Ni/Si-terminated NiSi(111) with one Si atom in the outermost plane replaced by B, crystal axes b, a, c in order of increasing length | r2SCAN+rVV10 on rescaled rev-vdW-DF2 geometries (remark: the same calculation in rev-vdW-DF2 missed its lab check on pure metals) | ΔE$_{sub}$ (B from BH$_{3}$(g) − 3/2 H$_{2}$(g), Si to Si(s)) -0.22 eV | segregation energy ΔE$_{seg}$ referenced to a like site 4.9 Å beneath the surface (negative values favour this site) -0.56 eV
the aqueous cleavage of the Sn-O bond of Sn(OH)3-OSn(OH)3 (a cluster model of SnO2) by acid hydrolysis with H3O⁺, 6 further explicit waters, etchant at 1 mol/L, hydrolysis | r2SCAN-D4/SMD//B3LYP-D4 (remark: this method missed its lab check; the metal has fewer neighbors than in many solids, so may react far more easily than its film; the metal may hold too few waters; ωB97M-V's barriers on metals are below measured ones; forms with a further bridge, which can be much lower, were left out) | Gibbs free energy barrier at 25 °C (largest rise from the reactants or any preceding minimum) 44.0 kJ mol⁻¹ | log10 of the Eyring rate constant per bond (s⁻¹) at 25 °C and 1 M etchant 5.1
NH-precovered Ru(0001) (9.8 NH per nm²) with adsorbed RuF, lateral cell area: 1.02 nm² | rev-vdW-DF2 | minimum Ru(ads)-Ru(surf) bond distance 2.33 Å | Ru–F bond length in the adsorbate 1.94 Å
single-atom S adsorbate on free-standing puckered SnS monolayer | r2SCAN+rVV10 (remark: such values missed their lab check) | trap level E$_{t}$ − E$_{v}$ (0/2-) 1.52 eV | trap depth E$_{c}$ − E$_{t}$ (0/2-) 0.35 eV | position of the 0/-2 defect transition level relative to E$_{vac}$ -3.43 eV
amorphous In-Ga-Zn oxide (In:Ga:Zn = 1:2:1), Zn atom (bonded to 4 O at 1.90 to 2.00 Å), defect-free, quenched sample 2 | LAK on r2SCAN geometries (remark: such values missed their lab check; a learned potential made the glass) | nuclear quadrupole coupling constant C_Q of ⁶⁷Zn -19.7 MHz
diamond cubic Si in Fd-3m, Hf migration by the interstitial mechanism, path: the lowest for long-range travel, charge 0 | DFT (PBEsol) (remark: a change of spin could lower the barrier; the same calculation in r2SCAN missed its lab check) | lowest eigenvalue of the saddle-point elastic dipole tensor relative to the orientation-averaged ground state (positive for lattice expansion) -4.1 eV | ΔP$_{2}$ (ΔP$_{1}$ ≤ ΔP$_{2}$ ≤ ΔP$_{3}$), principal values of the saddle-point elastic dipole minus the orientation-averaged ground-state dipole, positive = expansive 6.2 eV | highest principal value of the activation elastic dipole tensor (saddle point minus orientation-averaged ground state, positive for expansion) 14.3 eV
Au in Fm-3m, jump of one solute Fe atom into a neighboring Au vacancy, 2.92 Å jump with fractional vector 0, 0.5, 0.5 | RPBE (remark: not checked against measurements) | saddle-point energy relative to the initial state 0.56 eV
freestanding Hf$_{0.5}$Zr$_{0.5}$O$_{2}$ membrane with (110) faces and 10 cation layers, derived from the monoclinic P21/c polymorph, plane-by-plane Hf/Zr ordering, uncovered surfaces | r2SCAN+rVV10 (remark: not checked against measurements) | surface energy σ (mean of both faces) 1.81 J/m² | E$_{rel}$ (reference: bulk monoclinic P21/c) 431.5 meV per cation | parent bulk phase energy with the monoclinic (P21/c) bulk set to zero 0.4 meV per cation | size of the vacuum-level shift from one face to the other 0.08 eV
dehydrated amorphous SiO$_{2}$ with strained, exposed Si sites and 1.4 free OH/nm², N atom (bonded to 2 C and Hf, and to Si of the surface; one of 2 alike) of intact adsorbed HfCp(NMe2)3, adsorbed at an areal density of 0.69/nm² | r2SCAN+rVV10 (remark: one small patch, and a learned potential made the glass; the surface is metastable, as it has a lower form; partly dissociated, with a bond stretched by over 18%) | bond distance R(N–C) 1.48 Å | bond distance R(N–Hf) 2.49 Å | bond length between adsorbate N and surface Si 1.84 Å | height along the surface normal, measured from the adsorbate-free slab's topmost heavy atom 0.6 Å
cobalt disilicide in Fm-3m, No. 225, unsupported (111) film with a thickness of 1.23 nm, made, [1-21] transport at 300 K, 12 atomic layers, two Si-terminated surfaces with an as-cut outer Si–Co interlayer distance of 0.77 Å | PBEsol on rescaled r2SCAN geometries (remark: not checked against measurements) | width-normalized ballistic conductance at ΔE$_{F}$ = -0.2 eV 13.6 G₀/nm | width-normalized ballistic conductance at ΔE$_{F}$ = -0.1 eV 13.4 G₀/nm | width-normalized ballistic conductance at ΔE$_{F}$ = +0.1 eV 12.0 G₀/nm | width-normalized ballistic conductance at ΔE$_{F}$ = +0.2 eV 10.2 G₀/nm
H in the core of the Σ13 (431)[-111] STGB in FCC Cu, interstitial solute, 1.02×10¹⁴ atoms/cm² | LAK + Landauer transport (remark: the same calculation in r2SCAN missed its lab check on pure metals' clean boundaries; may not be converged) | ΔRA relative to the clean boundary 0.027 fΩ m² | Sharvin-corrected specific resistance 0.174 fΩ m² | average reflection probability R 16.7 % | conductance per area from the Landauer formula 0.9612 ×10¹⁵ S/m²
the gas-phase dissociative ionization e⁻ + 4-FC6H4NH2 → C6H4F (SMILES Fc1cc[c]cc1) + NH2⁺ + 2 e⁻, parent molecule: 4-fluoroaniline | r2SCAN-D4//ωB97X-D3(BJ) | thermochemical threshold E$_{th}$(0 K) 15.24 eV
formation of MoO₂(HBr)(NH)Br* from MoO₂(NH₂)Br₂* on the Mo/N-terminated (001) surface of β-Mo₂N | harmonic transition-state theory on rev-vdW-DF2 (remark: this method missed its lab check on barriers) | log10 k$_{fwd}$ (s⁻¹) at 200 °C -1.4 | log10 k$_{fwd}$ (s⁻¹) at 300 °C 1.2 | log10 k$_{fwd}$ (s⁻¹) at 400 °C 3.0 | log10(k_−1/s⁻¹), reverse step, T = 300 °C 12.5
the Al vacancy on Al/Y-terminated C15 Al2Y(110), ideal cut, lowest-energy termination | RPBE (remark: not checked against measurements; its lowest form is Y vacancy plus Y on Al's site; uses lower magnetic states in which it wasn't relaxed; this ideal face wouldn't be stable in equilibrium) | effective formation energy (stoichiometric bulk reference, 300 °C) 0.47 eV
borophosphosilicate glass (BPSG) with 3 B and 2 P atoms per 14 Si atoms (Si$_{28}$B$_{6}$P$_{4}$O$_{75}$ cell), reaction P-O + H2O → P-OH + H-O of one molecule with one P-O bond, at one 1.57 Å bond picked for a low transition state, with the attacked P bonded to 4 O, and the leaving O to 1 P and 1 Si at an angle of 128° to the bond, with the molecule beside it, before it reacts | r2SCAN+rVV10 (remark: the glass is a bond-switching model) | P–O distance for the scissile bond (attacked to departing atom) 1.57 Å | d(P–O) between the attacked atom and the O from the molecule 3.15 Å | internuclear distance r from the transferred H to the O of the attacking molecule 0.97 Å | distance of the transferred hydrogen atom from the leaving oxygen atom 4.34 Å
a-SiO$_{2}$/β-Ga$_{2}$O$_{3}$(010), O atom (bonded to 2 Si at 1.60 Å with an angle of 128°; 6.1 Å into the amorphous SiO2 from the interface) in a stack | HSE06 hybrid DFT (remark: one small model of the interface) | IAO partial charge on O in the ground state -0.91 e